With DD-r2SCAN, we obtain for Pd_Hf in monoclinic HfO2 in P21/c, no. 14 (spin-polarized, total moment 0 μB at charge state 0 and 1 μB at charge state -1) (remark: the host also self-traps holes; such values missed their lab check) a vertical PL energy, valence band hole captured by the defect at q = -1 of 1.40 eV and a vertical photoionisation energy for hole release from charge state 0 of 3.92 eV.